gaseous SiOClBr, name: bromochlorooxosilicon
functional: binary-encounter-Bethe (BEB) theory on G0W0 levels//ωB97X-D3(BJ)
remark: not checked against measurements
E(σ<sub>max</sub>) for electron-impact ionization: 72 eV

N<sub>6</sub>Ta<sub>5</sub> [P6<sub>3</sub>/mcm], migration of the O interstitial, along [001], the fastest diffusion direction
functional: RPBE + harmonic transition-state theory on rescaled r2SCAN geometries and vibrations
remark: not checked against measurements; the real crystal is probably full of vacancies, unlike this ideal one; a lower path may have been missed; most of the impurity would be trapped at vacancies, so a measured diffusivity would be lower
base-10 logarithm of the diffusivity D (m²/s) at 100 °C: -28.7
base-10 logarithm of the diffusivity D (m²/s) at 400 °C: -18.5
base-10 logarithm of the diffusivity D (m²/s) at 800 °C: -13.8
Arrhenius activation energy E<sub>a</sub> of diffusion at 400 °C: 1.69 eV
base-10 logarithm of the Arrhenius prefactor for diffusion in m²/s at 400 °C: -5.9

gaseous AuCl(NH3), name: amminechlorogold
functional: binary-encounter-Bethe (BEB) theory on G0W0 levels//ωB97X-D3(BJ)
remark: not checked against measurements
maximum total EI cross section: 14.4 Å²
E(σ<sub>max</sub>) for electron-impact ionization: 72 eV

reaction cyclo[CH2CHCHCHCHCH]* → C6H6* + H* on Al/Ru-terminated RuAl(110)
functional: rev-vdW-DF2
remark: this method missed its lab check
E<sub>a</sub> from the adsorbed reactant: 0.63 eV

indium phosphide, diffusion of the Fe<sub>In</sub>-V<sub>In</sub> complex, path: the lowest for long-range travel, charge -3
functional: r2SCAN meta-GGA
remark: a rival form or path lies close; this method missed its lab check
migration volume ΔV<sub>m</sub> = ∂E<sub>m</sub>/∂P: 0.2 Å^3
dE_m/dε for in-plane biaxial strain, (001) plane (ε > 0 in tension, min. over orientations): -49 meV/%
highest slope of migration energy vs. tensile biaxial strain in the (001) plane among hop orientations: 78 meV/%
smallest signed change in migration barrier per unit tensile strain over all orientations, uniaxial stress along [110]: -32 meV/%
max. dE_m/dε over orientations (uniaxial stress ∥ [110], tensile ε > 0): 49 meV/%

pentatitanium trisilicide [P6<sub>3</sub>/mcm], Be impurity, rich limits from the elemental reference phases or the onset of spontaneous vacancy formation, neglecting secondary compound phases
functional: PBEsol on r2SCAN geometries
remark: not checked against measurements
activation energy for interstitial diffusion at equilibrium under Ti-rich conditions, referenced to the most stable site: 2.18 eV
activation energy for interstitial diffusion at equilibrium under Si-rich conditions, referenced to the most stable site: 1.69 eV

Ru(EtCp)2 adsorbed on bare Si0.5Ge0.5(100), with buckled dimers (p(2×2)), molecularly adsorbed at 0.82 per nm²
functional: RPBE-D3//r2SCAN+rVV10
remark: the same calculation in r2SCAN+rVV10 missed its lab check; partly dissociated, with a bond stretched by over 18%; one random arrangement of the alloy
adsorption energy (negative if bound): -1.26 eV

F diffusion along the Σ3 (110) twist grain boundary in bcc W
functional: DFT (PBEsol)
remark: the same calculation in r2SCAN missed its lab check
barrier to interstitial diffusion of F along [1-12]: 0.72 eV
barrier to interstitial diffusion of F along [1-1-1]: 0.76 eV

In-Ga-Zn oxide (amorphous, 2:1:1 metal atomic ratio), O atom (bonded to 1 In, 1 Ga and 1 Zn; 3.08 Å from the defect) at an O vacancy (charge +2; the missing O was bonded to 2 In, 1 Ga and 1 Zn; nearest metals In at 2.1 Å, Ga at 2.4 Å, In at 2.7 Å, Zn at 2.7 Å and In at 3.5 Å)
functional: r2SCAN meta-GGA
remark: not checked against measurements; a learned potential made the glass; without the cell's charged background, about 0.2 eV higher per unit of positive charge; with the core hole its sign may differ
initial-state O 1s core-level binding energy shift relative to the O average in the defect-free film: -0.47 eV
defect-induced initial-state shift in the O 1s binding energy of the same atom: 0.07 eV

bare amorphous Al2O3, C atom (in C2H5; bonded to 3 H and C) of reacted ZnEt2 (split into C2H5Zn (on O) and C2H5 (on Al)), coverage 0.90 per nm²
functional: r2SCAN ΔSCF on r2SCAN+rVV10 geometries
remark: not checked against measurements; one small patch, and a learned potential made the glass; other products may be lower
C 1s core-level shift (CLS) relative to C bonded to 3 H and C in gas-phase ZnEt2: -0.29 eV
initial-state part of the C 1s shift (relative to C bonded to 3 H and C in gaseous ZnEt2): 0.63 eV
final-state C 1s core-level shift contribution relative to the C bonded to 3 H and C in free ZnEt2 molecules: -0.92 eV

hydrogenated amorphous silicon carbide (SiC:H) with 42% H (modelled as Si40C44H60), reaction Si-C + HBr → Si-Br + H-C of one molecule with one Si-C bond, at one 1.88 Å bond picked as typical, with the attacked Si bonded to 4 C, and the leaving C to 2 H and 2 Si at angles of 107°, 108° and 111° to the bond
functional: r2SCAN on r2SCAN+rVV10 geometries
remark: not checked against measurements; the glass is a bond-switching model
E(pre-reaction complex) − E(empty glass) − E(free molecule): 0.04 eV

α-quartz GeO2 [P3121], F migration by the interstitial mechanism, path: the lowest for long-range travel along one line, charge +1
functional: HSE06 hybrid DFT
remark: a rival form or path lies close; not checked against measurements
migration volume ΔV<sub>m</sub> = ∂E<sub>m</sub>/∂P: 1.7 Å^3
slope of migration energy vs. tensile biaxial strain in the (001) plane: 1 meV/%
smallest signed change in migration barrier per unit tensile strain over all orientations, uniaxial stress along [100]: -13 meV/%
max. dE_m/dε over orientations (uniaxial stress ∥ [100], tensile ε > 0): 27 meV/%

amorphous Ga-Zn oxide (Ga:Zn = 5:1), O atom (bonded to 3 Ga; 3.43 Å from the defect) at an O vacancy (charge +2; the missing O was bonded to 2 Ga and 1 Zn; nearest metals Ga at 2.1 Å, Ga at 2.5 Å, Zn at 2.6 Å, Ga at 2.9 Å and Ga at 3.3 Å)
functional: HSE06 on r2SCAN geometries
remark: such values missed their lab check; a learned potential made the glass; includes a lasting rearrangement of the glass
¹⁷O quadrupolar coupling constant C_Q: 5.67 MHz

Al(N(CH<sub>3</sub>)<sub>2</sub>)2Cp on the Al-terminated Ni<sub>2</sub>Al<sub>3</sub>(10-11) surface
functional: r2SCAN+rVV10//rev-vdW-DF2
remark: the same calculation in rev-vdW-DF2 missed its lab check; an adsorbate's ring lies on the surface, and has nearly left its metal
formation energy relative to gas-phase Al(N(CH<sub>3</sub>)<sub>2</sub>)2Cp: -3.52 eV
formation energy relative to Al(s), CH<sub>4</sub>(g), NH<sub>3</sub>(g) and H<sub>2</sub>(g): 6.93 eV

a Ge vacancy near the interface of SiO2 on Si0.75Ge0.25(110) strained to Si, 6.8 Å into the Si0.75Ge0.25 from interface 1, at a site bonded to 1 Ge + 3 Si
functional: r2SCAN meta-GGA
remark: one site in one model; shallow levels aren't counted; a nearby site is lower; a lower state of another sort isn't counted
preferred charge state in the p-type limit (Fermi level at the Si<sub>0.75</sub>Ge<sub>0.25</sub> VBM): 0.00 e
thermodynamically stable charge state at E<sub>F</sub> = E<sub>CBM</sub> in Si<sub>0.75</sub>Ge<sub>0.25</sub>: -2 e

bare monoclinic HfO2(001), Cl atom (in Cl3Si; bonded to Si; one of 2 alike) of reacted SiCl4 (split into Cl3Si (on Hf and O) and Cl (on Hf)), coverage 0.95 per nm²
functional: PBEsol ΔSCF on r2SCAN+rVV10 geometries
remark: its lab check passed, but had no case like this; the surface is metastable, as it has a lower form; includes a rearrangement of the slab; other products may be lower
Cl 2p3/2 core-level binding energy (CLBE, from the surface's pre-adsorption vacuum level, aligned to one measured peak): 206.00 eV